DFT results

## amorphous Ga-Zn oxide (Ga:Zn = 5:1), O atom (bonded to 3 Ga; 2.67 Å from the defect) (the lower in shift of 2 such) at an O vacancy holding two H (charge +2; as one H on metal and a hydroxyl; the missing O was bonded to 3 Ga; nearest metals Ga at 1.8 Å, Ga at 1.8 Å, Ga at 2.5 Å, Ga at 3.3 Å and Ga at 3.4 Å)
r2SCAN meta-GGA results
remark: not checked against measurements; a learned potential made the glass; without the cell's charged background, about 0.2 eV higher per unit of positive charge; with the core hole its sign may differ
initial-state O 1s binding-energy shift (relative to its element's mean in the defect-free film): 0.08 eV
initial-state O 1s binding-energy shift (relative to the same atom without the defect): 0.21 eV

## a-InZnO (In:Zn = 5:1), O atom (bonded to 3 In; 2.99 Å from the defect) at interstitial H (charge -1; as a hydroxyl; nearest metals In at 2.7 Å, In at 2.7 Å, In at 2.9 Å, In at 3.3 Å and In at 3.3 Å)
r2SCAN meta-GGA results
remark: not checked against measurements; a learned potential made the glass; metals trap two of the electrons, and in HSE06 such forms are almost never as stable as charge +1; includes a lasting rearrangement of the glass; without the cell's charged background, about 0.2 eV higher per unit of positive charge; with the core hole its sign may differ
initial-state O 1s binding-energy shift (relative to its element's mean in the defect-free film): -0.64 eV
initial-state O 1s binding-energy shift (relative to the same atom without the defect): -0.24 eV

## amorphous In-Ga-Zn-O (In:Ga:Zn = 1:4:1), O atom (bonded to 2 Ga and 1 Zn; 3.68 Å from the defect) at an O vacancy (charge +2; the missing O was bonded to 2 Ga and 1 Zn; nearest metals Zn at 2.0 Å, Ga at 2.3 Å, Ga at 2.6 Å, In at 3.0 Å and Ga at 3.7 Å)
r2SCAN meta-GGA results
remark: not checked against measurements; a learned potential made the glass; includes a lasting rearrangement of the glass; without the cell's charged background, about 0.2 eV higher per unit of positive charge; with the core hole its sign may differ
initial-state O 1s binding-energy shift (relative to its element's mean in the defect-free film): 0.03 eV
initial-state O 1s binding-energy shift (relative to the same atom without the defect): 0.00 eV